[PET-MAD-S 1.6 (machine-learned potential)] hexagonal Ag2Ba2BiP [P-6m2], -0.75% equibiaxial strain in (11-20): energy relative to the unstrained cell = 0.928 meV/atom, mean in-plane stress, positive in tension = -0.631 GPa